First-principles data

purple plague (AuAl2) (Fm-3m), -1.2% biaxial strain in the (001) plane | PBEsol (remark: without LO-TO splitting) | highest phonon wavenumber at q = 0 (without LO–TO splitting): 276 cm^-1
Ti₂RuSi₂ (Immm), (001)-plane biaxial strain: +1.6% | TM | atomic volume: 14.9 Å³/atom
In₂SSeTe (Cm) | PET-OMat-S+D3(BJ) (machine-learned potential) | atomic volume: 30.0 Å³/atom
La₂AgC (R-3m) | MACE-MPA-0 (machine-learned potential) | modulus of rigidity (Hill average): 16.91 GPa | aggregate Young's modulus Y (VRH): 44.63 GPa | C11: 67.78 GPa | C12: 33.73 GPa | C13: 29.68 GPa | C33: 53.32 GPa
Ti₂VNi (P4/mmm) | PBEsol | electron-phonon resistivity at 300 K: 32.0 micro-ohm cm
HfSe₂ (Pbca) | MACE-MPA-0 (machine-learned potential) (remark: without LO-TO splitting) | highest phonon wavenumber at q = 0 (without LO–TO splitting): 193 cm^-1
Zr2N (I41/amd) | r²SCAN | near-Fermi-level density of states (DOS, window half-width ≈ 0.2 eV): 0.400 states/eV per atom
TaZrMn₄ (F-43m), in the unit cell of HfZrMn₄ | PBEsol+DMFT | calculated energy band gap: 0.00 eV
Mg₂Cu₃S₄Te (R3m) | HLE17 | near-Fermi-level density of states (DOS, window half-width ≈ 0.2 eV): 0.731 states/eV per atom
Ba3STe2 (P-3m1) | r²SCAN | calculated lowest direct band-gap energy E_dir: 2.286 eV
BaSe₃ (Aea2) | PBEsol | me*: 0.45 mₑ
Hf4RhZn (P4/mmm) | r²SCAN+rVV10 | atomic volume: 18.8 Å³/atom
TiMoSe₂Te₂ (P-6m2) | rev-vdW-DF2 | atomic volume: 23.4 Å³/atom
Ge₅Si (P3m1), +1.6% uniaxial strain parallel to [0001] | r²SCAN-L | atomic volume: 22.9 Å³/atom
AuLiCu2 (P4/mmm) | PBEsol | bulk elastic modulus: 119 GPa
NaLiSe (P4₂/mmc) | SCAN+rVV10 | hole effective mass (harmonic mean over directions): 0.771 mₑ